Computed values

Al2InO6Sc (Cm, #8) by DFT (LDA) (remark: doubtful: it includes the strain energy of another functional's geometry) → enthalpy of mixing ΔH_mix from the Cm end members InAlO3 and ScAlO3 40.18 meV per atom